1. tetragonal Sc2PN [P4/mmm]: WC (remark: doubtful: it includes the strain energy of another functional's geometry) enthalpy of mixing ΔH_mix from the Fm-3m end members ScN and ScP 407.7 meV atom⁻¹
2. cubic Sc4PN3 [Pm-3m]: HSE (remark: doubtful: it includes the strain energy of another functional's geometry) enthalpy of mixing ΔH_mix from the Fm-3m end members ScN and ScP 385.8 meV atom⁻¹